Computed values

Task: estimate the DFT-HSE06 result for a H_i center in B-niobium pentoxide (C2/c) (remark: a lower state may be missing; the host's gap is unsure; not checked against measurements).
Answer: (+/0) donor level below the conduction band 0.44 eV

Q: What does DD-PBE0 give for interstitial H in amorphous In-Ti oxide (In:Ti = 5:1) (155-atom sample no. 1, Fermi level at the conduction band minimum, against ½H2) (remark: a learned potential made the glass; not checked against measurements; includes a lasting rearrangement of the glass)?
A: The E_form at the most stable site (OH beside 2 trapped e⁻, q = -1) is -0.73 eV.

Task: estimate the RPBE//rev-vdW-DF2 result for COH* → OH* + C* on aluminum/copper-terminated θ-CuAl2(101) (remark: not checked against measurements; the surface itself rearranges).
Answer: ΔE_rxn (species adsorbed separately) -1.67 eV

Task: estimate the PBEsol on HSE06 geometries result for Be on C's site next to N on C's site in C (Fd-3m) (charge +1, spin 1, about C3v symmetry, nucleus: C with 4 C at 1.53 to 1.55 Å, 2.42 Å from the atom with the most spin, mean of 3 alike).
Answer: ¹³C Fermi contact term a 4.17 MHz, b(¹³C) (where A∥ = a + 2b) 1.87 MHz and N↑ − N↓ in the atom's Voronoi cell 0.027 electrons

Q: What does r²SCAN-D4/SMD//B3LYP-D4 give for the aqueous cleavage of the Ge-Ge bond of Ge(OH)3-GeH3 (a cluster model of germanium) by HF with H3O⁺ (3 further explicit waters, etchant at 1 mol/L, its parts already together, associative path) (remark: this method missed its lab check; in ωB97M-V/SMD it lies below a neighboring minimum, so is no barrier from that side)?
A: The ΔG‡ for H transfer via TS3 measured from the separated reactants at 25 °C is 157.5 kJ/mol.

Q: What does DFT-PBEsol give for the band of the symmetric Si-Cl stretch of Cl bonded to Si (mixed with the motion of the slab's own bonds; skeletal bend at Al bonded to six O; one mode per cell) at the reacting site after the step O-H* + Si(nPr)Cl3 → O-Si(nPr)Cl2* + HCl on hydroxyl-terminated α-Al2O3(0001) (15.3 μ-OH/nm²) (simulation cell of 1.4 nm²) (remark: such values missed their lab check in r2SCAN+rVV10; the product may have lower forms; less sure, as it couples to atoms that were held)?
A: The harmonic vibrational frequency is 426 cm-1.

Q: What does harmonic transition-state theory on RPBE//rev-vdW-DF2 give for the reaction Ru(PhEt)* + O* → Ru(cyclo[C(CHCH3)CHCHCHCHCH])* + OH* on Ru(0001) (PhEt: ethylbenzene) (remark: an adsorbate's ring lies on the surface, and has nearly left its metal; the barrier may be too low, as DFT didn't follow the whole path)?
A: The base-10 logarithm of the per-site reverse rate constant in s⁻¹ at 300 °C and unit coverages is 10.7.

Task: estimate the PBEsol on HSE06 geometries result for the F_O–Y_Hf complex in monoclinic hafnium oxide (P21/c) (charge +1, spin 1/2, on the O site with 3 Hf at a mean 2.08 Å, about C1 symmetry, nucleus: O with 3 Hf at 2.06 to 2.17 Å, 2.51 Å from the atom with the most spin).
Answer: isotropic ¹⁷O hyperfine constant A_iso -17.5 MHz, ¹⁷O dipolar hyperfine coupling T (A∥ = a_iso + 2T) -29.1 MHz, C_Q(¹⁷O) -2.82 MHz and N↑ − N↓ in the atom's Voronoi cell 0.190 electrons